AlB3N3P (space group Imm2), at 4.5 GPa by rev-vdW-DF2 -> direction-averaged hole mass m_h (harmonic mean) 0.553 mₑ
GeSi2N4 (space group Pm, #6), under uniaxial strain of -1.5% in the [010] direction by HSE06@PBE -> calculated energy gap 5.35 eV